PET-OMat-S (machine-learned potential) gives OsRuN4 (P2/m) (1 + 1 superlattice) a bulk modulus B of 311 GPa.

PBEsol predicts that tetragonal ordered Al0.5Ga0.5Te (P4/mmm) (1 + 1 superlattice) has a bulk modulus B of 58 GPa.

SevenNet-l3i5 (machine-learned potential) predicts that tetragonal CdHgOTe (P-4) (2 + 2 superlattice) (remark: doubtful: it relaxed to a cell whose proportions differ from the given one's by over 8%) has a bulk modulus B of 59 GPa.

PET-OMAD-S (machine-learned potential) predicts that AlSb (P63/mmc) has a bulk modulus B of 67 GPa. In experiments on AlSb (sphalerite, F-43m), the bulk modulus is 59.3 GPa (300 K, from elastic constants, ultrasonic wave propagation).

PET-OMat-S (machine-learned potential) gives La2NiPtCu4 (Pm) (1 + 1 superlattice) a bulk modulus B of 82 GPa.

r2SCAN gives zinc-blende Si0.5Ge0.5 a bulk modulus B of 85 GPa.

PBEsol predicts that Cd3MgSe2S2 (R3m) (2 + 2 superlattice) has a bulk modulus B of 55 GPa.

PET-MAD-S 1.6+D3(BJ) (machine-learned potential) gives Zn4SSeTe2 (I-4) a bulk modulus B of 58 GPa.

EAM (force field) predicts that monoclinic Au4TiCu (C2/m) (2 + 2 superlattice) (remark: doubtful: it relaxed to a cell whose proportions differ from the given one's by over 8%) has a bulk modulus B of 146 GPa.

r2SCAN gives tetragonal CaGeN (P4/nmm) a bulk modulus B of 89 GPa.

SevenNet-0 (machine-learned potential) gives orthorhombic Ta6WIr5 (Cmmm) a bulk modulus B of 264 GPa.

SevenNet-0 (machine-learned potential) gives Y2Ir2Zn (Immm) a bulk modulus B of 123 GPa.